- HfO₂(-111) (monoclinic, chlorinated surface, 9.2 Cl/nm²), reaction Hf(CH3COO)2* + 2 Cl* → Hf vacancy + HfCl2(CH3COO)2(g) at a top Hf atom (originally bonded to 4 O and 3 Cl), surface area of 1.31 nm² per cell: RPBE//r²SCAN+rVV10 (remark: not checked against measurements; includes the strain of a crowded layer; may include a rearrangement of the surface) energy cost of releasing the etch product from the surface into the gas phase -0.48 eV
- (101) surface of α-cristobalite SiO₂ with 4.9 Q³ silanols/nm², band of the antisymmetric C-H stretch of CH3 bonded to Si (6 modes per cell) at the reacting site after the step O-H* + SiMe3(NMe2) → O-SiMe3* + HNMe2, in-plane cell area of 1.6 nm²: PBEsol (remark: not checked against measurements; the product may have lower forms) out-of-plane IR intensity per cell 8.9 km/mol